DFT results

compound	system	method	remark	result
Ga vacancy containing 2 extra H near the interface of an amorphous Al₂O₃ film on amorphous InGa₃Zn₂O₈	2.2 Å into the amorphous InGa3Zn2O8 from interface 1	HISS	one site in one model; a metastable level in HSE06; includes a wider rearrangement of the stack; the same calculation in HSE06 missed its lab check	transition level above valence band of amorphous InGa3Zn2O8 (+1/0) 2.76 eV
V_O+H+F near the interface of amorphous HfO₂ on amorphous InGa₃Zn₂O₈	0.7 Å into the amorphous InGa3Zn2O8 from interface 1	r2SCAN	one site in one model; one charge is only metastable; the glass itself may hold the carrier; the passivant doesn't stay bonded at the defect; the same calculation in HSE06 missed its lab check	transition level above valence band of amorphous InGa3Zn2O8 (+2/0) 2.21 eV